Simulation summary

Q: What does DFT (PBE) give for ZrTaC₂ in No. 166?
A: The density of electronic states g(E) within roughly 0.4 eV on either side of the Fermi level is 0.275 states/eV per atom.

Q: What does r2SCAN meta-GGA give for a neutral vacancy on the Al sublattice (V_Al) in Ti₃AlN₄ in No. 215 (32 atoms per supercell)?
A: The density of electronic states g(E) within roughly 0.4 eV on either side of the Fermi level is 0.465 states/eV per atom.